Formula; System; Functional; Remark; Result
amorphous indium gallium zinc oxide with an atomic ratio of In:Ga:Zn = 2:2:1; Ga atom (bonded to 4 O at 1.83 to 1.91 Å), defect-free, quenched sample 1; DFT-r2SCAN; "such values missed their lab check; a learned potential made the glass"; "quadrupole coupling C_Q of ⁷¹Ga 15.6 MHz; field-gradient asymmetry η 0.28"
amorphous indium gallium zinc oxide with an atomic ratio of In:Ga:Zn = 1:4:1; Ga atom (bonded to 4 O at 1.80 to 1.88 Å), defect-free, quenched sample 2; DFT-r2SCAN; "such values missed their lab check; a learned potential made the glass; the sign means little, as η is near 1"; "quadrupole coupling C_Q of ⁷¹Ga 14.1 MHz; field-gradient asymmetry η 0.90"
amorphous indium gallium zinc oxide with an atomic ratio of In:Ga:Zn = 4:1:1; "Ga atom (bonded to 5 O; 3.41 Å from the defect) at an O vacancy (charge 0; the missing O was bonded to 2 In and 2 Ga; nearest metals Ga at 1.5 Å, Ga at 1.7 Å, In at 2.3 Å, In at 2.4 Å and Ga at 3.4 Å)"; LAK on r²SCAN geometries; "such values missed their lab check; a learned potential made the glass; the structure isn't a minimum in HSE06"; quadrupole coupling C_Q of ⁷¹Ga 25.0 MHz
amorphous-phase InGaZnO₄; "Ga atom (bonded to 4 O; 3.58 Å from the defect) at interstitial H (charge +1; as a hydroxyl; nearest metals Zn at 2.5 Å, Zn at 2.5 Å, In at 2.6 Å, Zn at 2.7 Å and Ga at 3.1 Å)"; HSE06 on r²SCAN geometries; "such values missed their lab check; a learned potential made the glass; includes a lasting rearrangement of the glass"; quadrupole coupling C_Q of ⁷¹Ga 17.2 MHz